Simulation summary

We ran r2SCAN on a tin atom occupying a rhenium lattice site in ReSTe [F-43m] (1 out of 16) (remark: doubtful: the moment doesn't fit the electron count, so bands are partly filled on this k-mesh) and found that its theoretical energy gap between occupied and unoccupied states is 0.000 eV.
When a neutral gallium antisite on the antimony site (site 2 of 6) in GaIn7Sb8 [Pmm2] (simulation box of 32 atoms) is calculated with PBEsol, the theoretical energy gap between occupied and unoccupied states is 0.000 eV.
We ran RS-DDH on an arsenic atom occupying a sulfur lattice site (site 2 of 3) in Cd6S5Se [P1] (1 out of 15) and found that its theoretical energy gap between occupied and unoccupied states is 1.038 eV, its M_tot per cell is 1 Bohr magnetons and its highest spin moment of any atom is 0.270 Bohr magnetons.
We ran GFN1-xTB (tight binding) on a neutral silicon antisite on the tin site in SnSi10C [Pm] (simulation box of 72 atoms) and found that its theoretical energy gap between occupied and unoccupied states is 0.000 eV.